Sc4HfZr3 in C2/m by DFT-r2SCAN → zz component of the Hf electric-field-gradient tensor in its principal axis system 13.4 ×10²¹ V/m², asymmetry parameter of the electric field gradient at Hf 0.21, Hf quadrupolar coupling magnitude 1088 MHz, max. NQR freq. (Hf) 232 MHz
Ba3YPd2O9 in P63/mmc, No. 194 by DFT-r2SCAN → mean Bader basin volume V_Bader of Ba 23.1 Å³, mean Bader basin volume V_Bader of Y 11.4 Å³, mean Bader basin volume V_Bader of Pd 10.3 Å³, mean Bader basin volume V_Bader of O 13.2 Å³
Sr8PtN4 in R-3m, No. 166 by r2SCAN+rVV10 → Pt 5d electron count per atom (filled states) 9.6, occupied Pt 5d band center relative to the Fermi level -2.21 eV, N 2p electron count per atom (filled states) 4.8, occupied N 2p band center relative to the Fermi level -1.26 eV
LaBi2Cu2O4Te2 in I4/mmm by r2SCAN+rVV10 → Te 5s electron count per atom (filled states) 1.8, occupied Te 5s band center relative to the Fermi level -11.54 eV, Te 5p electron count per atom (filled states) 4.7, occupied Te 5p band center relative to the Fermi level -3.01 eV